First-principles data

Q: What does RPBE at r2SCAN's lattice give for the (O_i + Ti_Ga) complex in monoclinic Ga2O3 (charge +1, at a 6-fold site of Ga and a 3-fold site of O, C1 symmetry, local vibrational mode: the only one, mainly a stretch of O-O) (remark: its lab check passed, but had no case like this)?
A: The harm. freq. is 814 cm-1.

Q: What does ωB97M-V/SMD//B3LYP-D4 give for the oxidative attack of Cl2 on the Ge–Si bond of the Ge(SiH3)(OH)2–SiH3 cluster model of SiGe in water (single-step oxidation in 1 M etchant, 3 extra water molecules treated explicitly) (remark: this method missed its lab check)?
A: The electronic energy of the reactant complex relative to the isolated reactants is -41.1 kJ mol⁻¹, the electronic energy of the transition state relative to the separated reactants (Ge-Cl forms, Si-Cl forms, Ge-Si breaks and Cl-Cl breaks) is 22.5 kJ/mol and the product complex (PC) electronic energy relative to infinitely separated reactants is -436.4 kJ mol⁻¹.

Q: What does transition-state theory on HSE06-D3(BJ)//r2SCAN+rVV10 with a ωB97M-V cluster correction give for the etch step (*C)3SiH + HCl(g) → (*C)2SiHCl + *CH (HCl breaking the Si-C back bond) on H-covered 4H-SiC(0001) with one adatom bound to each topmost Si (0.98 nm² surface cell) (remark: r2SCAN+rVV10 missed its lab check on barriers; on the hexagonally stacked one of this polytype's two terraces)?
A: The log₁₀ of the barrier-crossing rate (s⁻¹ per free site) from the gas phase at 25 °C and 1 Torr is -43.5, the log₁₀ of the barrier-crossing rate (s⁻¹ per free site) from the gas phase at 250 °C and 1 Torr is -23.6, the log₁₀ of the barrier-crossing rate (s⁻¹ per free site) from the gas phase at 600 °C and 1 Torr is -13.0 and the log10 k (k in s⁻¹, reaction from the adsorbed state, 25 °C) is -37.6.

Task: estimate the PBE0-D3(BJ) result for gaseous [V(OH)4]2 (remark: a ground state's spin is unsure).
Answer: magnitude of the dipole moment 0.49 D, HOMO level -7.25 eV, computed E_gap (HOMO-LUMO) 4.77 eV, zero-point vibrational correction 297.5 kJ mol⁻¹, entropy at 298 K and standard pressure 514 J/(mol K) and harmonic frequency of the strongest IR band 765 cm-1

Q: What does HSE06 on r2SCAN geometries give for an O atom (bonded to 3 Ga; 2.62 Å from the defect) at interstitial H (charge -1; as a hydroxyl; nearest metals Ga at 2.3 Å, Zn at 2.8 Å, Ga at 3.0 Å, Ga at 3.1 Å and Ga at 3.1 Å) in amorphous Ga-Zn-O with Ga:Zn = 5:1 (remark: such values missed their lab check; a learned potential made the glass; metals trap two of the electrons, and in HSE06 such forms are almost never as stable as charge +1)?
A: The ¹⁷O quadrupolar coupling constant C_Q is 5.35 MHz.

Task: estimate the PBEsol ΔSCF on r2SCAN+rVV10 geometries result for a Mo atom (bonded to 12 C) of gaseous bis(benzene)molybdenum (Mo(C6H6)2) (isolated molecule) (remark: its lab check passed, but lacked some of these elements; less sure for a transition metal in a compound).
Answer: core-level Mo 3d5/2 binding-energy shift (relative to Mo bonded to 6 C in gaseous hexacarbonylmolybdenum) -2.23 eV

Task: estimate the DFT-HSE06 result for a Cu_i center in ZnO (remark: a lower state may be missing; this method missed its lab check on levels).
Answer: zero-phonon line for electron capture in charge state +2 1.97 eV and lattice reorganization energy λ (e⁻ capture, initial q = +2) 1.47 eV

Task: estimate the r2SCAN-D4//ωB97X-D3(BJ) result for the gas-phase protolysis NiCp2 + HCOOH → Ni(HCOO)Cp + CpH (remark: the same calculation in ωB97M-V missed its lab check on activation energies).
Answer: enthalpy of activation at 298 K (triplet pathway, from separated reactants) 46.6 kJ mol⁻¹

Q: What does transition-state theory on ωB97M-V//PBE0-D3(BJ) give for the gas-phase reaction Zr(OEt)4 + HF → ZrF(OEt)3 + EtOH (remark: not checked against measurements; the reactants first form a complex; the barrier from the reactants' complex may be much higher)?
A: The base-10 logarithm of the per-molecule reaction rate in s⁻¹ at 300 °C and p(co-reactant) = 100 Pa is 6.4 and the base-10 logarithm of the per-molecule reaction rate in s⁻¹ at 400 °C and p(co-reactant) = 100 Pa is 5.9.

Q: What does r2SCAN ΔSCF give for an O atom (of a hydroxyl; neighbours In at 2.12 Å (which has 5 O), Zn at 2.17 Å (5 O), In at 2.37 Å (6 O); H at 0.973 Å; 0.97 Å from the defect) at interstitial H (charge +1; as a hydroxyl; nearest metals Ga at 2.6 Å, Zn at 2.7 Å, In at 2.7 Å, In at 3.0 Å and In at 3.0 Å) in amorphous InGaZnO4 quenched at 270 K/ps (remark: a learned potential made the glass; includes a lasting rearrangement of the glass; without the cell's charged background, about 0.2 eV higher per unit of positive charge)?
A: The O 1s core-level shift (CLS) from the mean O binding energy in the pristine film is 1.62 eV.

Q: What does RPBE ΔSCF on r2SCAN+rVV10 geometries give for a C atom (bonded to H, 2 C and Ru; one of 5 alike) of intact adsorbed (benzene)(1,3-cyclohexadiene)ruthenium on clean Ru(0001) surface (areal coverage of 0.99 per square nanometer) (remark: not checked against measurements; partly dissociated, with a bond stretched by over 18%; at best metastable, as a reacted form is lower)?
A: The core-level C 1s binding-energy shift (relative to C bonded to H, 2 C and Ru in gaseous Ru(C6H6)(chd), 1.43, 1.52 and 2.16 Å from its heavy neighbours, after adding the adsorbate-free surface's work function) is -0.11 eV.

Task: estimate the ωB97M-V//ωB97X-D3(BJ) result for gaseous HOCH (remark: not checked against measurements).
Answer: adiabatic ionization energy 8.86 eV

Q: What does DFT-r2SCAN give for Ti substituting for Co at the coincidence interface of Si-terminated CoSi2(111) with Ta-terminated WC-type TaN(0001) (one solute atom per 0.86 nm², matched at 7:12 surface cells, rotated by 10.9°, TaN strained by -2.2% and -2.2%) (remark: not checked against measurements; an idealized interface, with no sites tried inside the TaN; the conductor would break within itself first)?
A: The ΔEFS of a substitutional solute, bulk CoSi2 site to CoSi2 fracture surface (negative if bound) is -0.47 eV.

Q: What does r2SCAN ΔSCF on HSE06 geometries give for an In atom (bonded to 2 O at 2.15 to 2.18 Å and 1 Al at 2.68 Å; 1.3 Å from the defect's centre; 1.1 Å into the amorphous Al2O3 from the interface) at an O vacancy (charge 0; 2.0 Å into the amorphous Al2O3 from the interface) in a stack of non-crystalline Al2O3 layer over a non-crystalline InGaZnO4 underlayer (remark: atoms' shifts narrowly missed their lab check; one small model of the interface; includes a wider rearrangement of the stack; not converged with the cell's size)?
A: The In 3d core-level shift relative to the same atom in the defect-free structure is 0.02 eV.

Q: What does DD-PBE0 on HSE06 geometries give for a V_B center in h-BN (at the measured lattice, charge -2, spin 1/2, about Cs symmetry, nucleus: B with 3 N at 1.43 to 1.45 Å, 3.78 Å from the atom with the most spin, mean of 2 alike)?
A: The isotropic ¹¹B hyperfine coupling constant is 1.98 MHz, the b(¹¹B) (A∥ = a + 2b) is 0.53 MHz, the ¹¹B nuclear quadrupole coupling eQV_zz/h is 3.72 MHz and the N↑ − N↓ in the atom's Voronoi cell is 0.002 electrons.

Task: estimate the DFT-r2SCAN result for C on Si's site in Hf2Si (I4/mcm) (remark: not checked against measurements).
Answer: formation energy relative to the most stable C site in the extreme Hf-rich limit, where a native defect has zero formation energy 0.00 eV, formation energy relative to the most stable C site in the extreme Si-rich limit, where a native defect has zero formation energy 2.47 eV and ΔEf relative to the most stable C site (midpoint chemical potentials) 0.25 eV